Task: estimate the r2SCAN ΔSCF on r2SCAN+rVV10 geometries result for a C atom (in C9H17N2Zr; bonded to 3 H and N; one of 4 alike) of reacted ZrCp(NMe2)3 (split into C9H17N2Zr (on O and Zn) and C2H6N (on Ga)) on InGaZnO4 (amorphous, bare surface) (surface concentration Γ = 0.86 nm⁻²) (remark: not checked against measurements; one small patch, and a learned potential made the glass; other products may be lower).
Answer: core-level C 1s binding-energy shift (relative to C bonded to 3 H and N in gaseous ZrCp(NMe2)3) 0.80 eV

Q: What does r2SCAN ΔSCF on r2SCAN+rVV10 geometries give for a C atom (in a molecule with no bond to the surface; bonded to H, 2 C and Hf; one of 10 alike) of intact adsorbed HfCp2Me2 on silanol-terminated SiO2 (α-cristobalite, (101) face) with 4.9 single ≡Si–OH sites per nm² (surface concentration Γ = 0.61 nm⁻²) (remark: not checked against measurements)?
A: The core-level C 1s binding-energy shift (relative to C bonded to H, 2 C and Hf in gaseous HfCp2Me2) is -0.37 eV, the initial-state part of the C 1s shift (relative to C bonded to H, 2 C and Hf in gaseous HfCp2Me2) is 0.27 eV and the final-state (screening) part of the C 1s shift (relative to C bonded to H, 2 C and Hf in gaseous HfCp2Me2) is -0.64 eV.

Task: estimate the HSE06 ΔSCF on r2SCAN+rVV10 geometries result for a C atom (bonded to H and 2 C; one of 3 alike) of intact adsorbed aniline on clean h-La2O3(0001) surface (surface concentration Γ = 0.83 nm⁻²) (remark: not checked against measurements; a little less sure, as it converged slowly).
Answer: core-level C 1s binding-energy shift (relative to C bonded to H and 2 C in gaseous aniline, a mean over 3 such atoms) -0.28 eV

Q: What does r2SCAN ΔSCF on r2SCAN+rVV10 geometries give for a C atom (bonded to 3 H and O) of intact adsorbed MeOH on (2×2) adatom and rest-atom reconstruction of bare Si(111) (surface concentration Γ = 0.65 nm⁻²) (remark: not checked against measurements; the real surface's full reconstruction is left out; less sure, as electrons probably drifted into a level that the hole pulls down)?
A: The core-level C 1s binding-energy shift (relative to C bonded to 3 H and O in gaseous MeOH) is 0.05 eV and the final-state (screening) part of the C 1s shift (relative to C bonded to 3 H and O in gaseous MeOH) is -2.20 eV.

Task: estimate the r2SCAN ΔSCF on r2SCAN+rVV10 geometries result for a C atom (in C9H21O3Ti; bonded to H, O and 2 C; C-O 1.45 Å, C-C 1.51 to 1.52 Å; one of 2 alike) of the adsorbed product of the step Ti(OiPr)4 → Ti(OiPr)3* + OiPr* on bare anatase TiO2(101) (coverage 0.86 per nm²) (remark: not checked against measurements; the product may have lower forms).
Answer: core-level C 1s binding-energy shift (relative to C bonded to H, O and 2 C in gaseous Ti(OiPr)4) 0.20 eV, initial-state part of the C 1s shift (relative to C bonded to H, O and 2 C in gaseous Ti(OiPr)4) 1.35 eV and final-state (screening) part of the C 1s shift (relative to C bonded to H, O and 2 C in gaseous Ti(OiPr)4) -1.15 eV

Q: What does r2SCAN ΔSCF on r2SCAN+rVV10 geometries give for a C atom (in C2H6N; bonded to 3 H and N; one of 4 alike) of the adsorbed product of the step Ti(NMe2)3* → Ti(NMe2)2* + NMe2* (earlier: Ti(NMe2)4 dissociates at its bond to NMe2) on bare Ru(0001) (coverage 0.99 per nm²) (remark: not checked against measurements; the product may have lower forms)?
A: The core-level C 1s binding-energy shift (relative to C bonded to 3 H and N in gaseous Ti(NMe2)4, a mean over 8 such atoms, after adding the adsorbate-free surface's work function) is -0.41 eV, the initial-state part of the C 1s shift (relative to C bonded to 3 H and N in gaseous Ti(NMe2)4, a mean over 8 such atoms, after adding the adsorbate-free surface's work function) is 2.01 eV and the final-state (screening) part of the C 1s shift (relative to C bonded to 3 H and N in gaseous Ti(NMe2)4, a mean over 8 such atoms, after adding the adsorbate-free surface's work function) is -2.42 eV.

Q: What does r2SCAN ΔSCF on r2SCAN+rVV10 geometries give for a C atom (bonded to 3 H and Si; one of 6 alike) of intact adsorbed SiMe3(NHSiMe3) on bare, unpassivated (0001) surface of the α polymorph of Al2O3 (surface concentration Γ = 0.73 nm⁻²) (remark: not checked against measurements)?
A: The core-level C 1s binding-energy shift (relative to C bonded to 3 H and Si in gaseous SiMe3(NHSiMe3)) is -0.33 eV and the initial-state part of the C 1s shift (relative to C bonded to 3 H and Si in gaseous SiMe3(NHSiMe3)) is 0.65 eV.

Q: What does r2SCAN ΔSCF on r2SCAN+rVV10 geometries give for a C atom (bonded to H, O and 2 C) of intact adsorbed AlMe2(OiPr) on NH/TiN(111) (1 ML, bulk-continuation N sites) (surface concentration Γ = 1.08 nm⁻²) (remark: not checked against measurements; an idealized termination; the hole is probably overscreened in this small cell)?
A: The core-level C 1s binding-energy shift (relative to C bonded to H, O and 2 C in gaseous AlMe2(OiPr), after adding the adsorbate-free surface's work function) is -2.28 eV and the final-state (screening) part of the C 1s shift (relative to C bonded to H, O and 2 C in gaseous AlMe2(OiPr), after adding the adsorbate-free surface's work function) is -1.10 eV.

Q: What does PBEsol ΔSCF on r2SCAN+rVV10 geometries give for a C atom (bonded to 3 H and S) of intact adsorbed MeSH on bare cubic TaN(100), distorted (coverage 0.65 per nm²) (remark: not checked against measurements; the thin slab distorts; the surface is metastable, as it has a lower form; the slab is probably too thin, so it may be 0.4 eV off)?
A: The core-level C 1s binding-energy shift (relative to C bonded to 3 H and S in gaseous MeSH, after adding the adsorbate-free surface's work function) is -2.08 eV.

Q: What does PBEsol ΔSCF on r2SCAN+rVV10 geometries give for a C atom (bonded to H, 2 C and Mg; one of 2 alike) of intact adsorbed MgCp2 on clean RuAl(110) (surface concentration Γ = 1.00 nm⁻²) (remark: not checked against measurements; partly dissociated, with a bond stretched by over 18%; at best metastable, as a reacted form is lower)?
A: The core-level C 1s binding-energy shift (relative to C bonded to H, 2 C and Mg in gaseous MgCp2, after adding the adsorbate-free surface's work function) is -1.04 eV.

Q: What does PBEsol ΔSCF on r2SCAN+rVV10 geometries give for a C atom (in C4F4; bonded to F and 2 C; C-F 1.34 Å, C-C 1.35 to 1.48 Å) of reacted hexafluorobutadiene (split into 2 × F (on Al) and C4F4 (on Al)) on adsorbate-free Al (111) facet (surface concentration Γ = 0.91 nm⁻²) (remark: not checked against measurements; other products may be lower)?
A: The core-level C 1s binding-energy shift (relative to C bonded to 2 C and F in gaseous C4F6, after adding the adsorbate-free surface's work function) is -4.55 eV.

Task: estimate the PBEsol ΔSCF on r2SCAN+rVV10 geometries result for a C atom (in C6H18HfN3; bonded to 3 H and N; one of 6 alike) of the adsorbed product of the step Ge-H* + Hf(NMe2)4 → Ge-Hf(NMe2)3* + HNMe2 on Ge(100)-(2×1), with one H on each dimer atom (coverage 0.78 per nm²) (remark: not checked against measurements; the product may have lower forms).
Answer: core-level C 1s binding-energy shift (relative to C bonded to 3 H and N in gaseous Hf(NMe2)4, a mean over 8 such atoms) -0.05 eV

Q: What does HSE06 ΔSCF on r2SCAN+rVV10 geometries give for a C atom (bonded to 3 F and C; one of 2 alike) of intact adsorbed hexafluoroacetylacetone (enol) on F-terminated amorphous HfO2 (6.7 F nm⁻²) (surface concentration Γ = 0.84 nm⁻²) (remark: not checked against measurements; one small patch, and a learned potential made the glass; the surface is metastable, as it has a lower form; a bond of the surface opens)?
A: The core-level C 1s binding-energy shift (relative to C bonded to 3 F and C in gaseous Hhfac, a mean over 2 such atoms) is -1.39 eV.

Q: What does PBEsol ΔSCF on r2SCAN+rVV10 geometries give for a C atom (in CH3; bonded to 3 H, and to Zn of the surface) of the adsorbed product of the step AlMe2(OiPr) → AlMe(OiPr)* + Me* on bare wurtzite ZnO(10-10) (coverage 0.75 per nm²) (remark: not checked against measurements; the product may have lower forms)?
A: The core-level C 1s binding-energy shift (relative to C bonded to 3 H and Al in gaseous AlMe2(OiPr)) is -1.67 eV.

Task: estimate the HSE06 ΔSCF on r2SCAN+rVV10 geometries result for a C atom (bonded to 3 H and C; one of 2 alike) of intact adsorbed AlMe2(OiPr) on OH-covered 4H-SiC (0001) face (one OH per topmost silicon atom) (surface concentration Γ = 1.02 nm⁻²) (remark: not checked against measurements; an idealized termination).
Answer: core-level C 1s binding-energy shift (relative to C bonded to 3 H and C in gaseous AlMe2(OiPr)) -0.83 eV

Task: estimate the HSE06 ΔSCF on r2SCAN+rVV10 geometries result for a C atom (in C8H13Pt; bonded to 3 H and Pt; C-Pt 2.06 Å) of reacted Pt(MeCp)Me3 (split into C8H13Pt (on Ge and Si) and CH3 (on Si)) on bare Si0.5Ge0.5(100) in the p(2×2) buckled-dimer reconstruction (surface concentration Γ = 0.82 nm⁻²) (remark: not checked against measurements; one random arrangement of the alloy; other products may be lower).
Answer: core-level C 1s binding-energy shift (relative to C bonded to 3 H and Pt in gaseous Pt(MeCp)Me3) -0.18 eV